DFT results

| Compound | Symmetry | Method | Bulk modulus B0 [GPa] |
|---|---|---|---|
| CaFe2O4-type BaGd₂O₄ | - | r2SCAN meta-GGA | 117 |
| Ca₃MgO₄ | R3̄m, No. 166 | r2SCAN meta-GGA | 125 |
| trigonal yttrium oxyfluoride | - | r2SCAN meta-GGA | 146 |
| Sc₂CoIn | P4/mmm, No. 123 | r2SCAN meta-GGA | 85 |
| Ga₈BiAs₇ | F4̄3m, No. 216 | r2SCAN+rVV10 | 69 |
| InGaO₃ II | - | r2SCAN+rVV10 | 202 |
| ZnInAsSe | R3m | r2SCAN+rVV10 | 61 |
| Mn₂ZnGa | P4/mmm, No. 123 | r2SCAN meta-GGA | 90 |